First-principles data

Formula  Space group  System  Method  Result
hexagonal WMoO2S2  P-6m2, No. 187  Sb-on-Mo substitution, under -1% of biaxial strain in the (0001) plane (on the ordered crystal's own axes), 1 in 4  PBE+D3(BJ)  lattice parameter a 2.939 Å; unit cell dimension c 11.25 Å; mean dopant–neighbour distance over the 6 closest atoms 2.236 Å; per-atom volume change ΔV/V_0 -0.431 %
hexagonal LiCu2Cd intermetallic  P6_3/mmc, No. 194  (10-10) facet, 3.7 Å film  DFT-PBEsol  density of states within about 0.2 eV of the Fermi energy 0.289 states/eV per atom
orthorhombic AlBN2  Amm2, No. 38  -  GW (G₀W₀@PBE)  calculated electronic band gap 4.45 eV
tungsten telluride (WTe2)  -  Ta-on-W substitution in a sheet, 14.3% Ta  DFT-PBEsol  distance between the outermost atomic planes 3.696 Å; mean dopant–neighbour distance over the 6 closest atoms 2.751 Å; relative variation of the area per atom 0.851 %